WTaSe4 (P-6m2, No. 187), +0.75% strain applied along the [11-20] axis | rev-vdW-DF2 | density of states within about 0.2 eV of the Fermi level: 0.419 states/eV per atom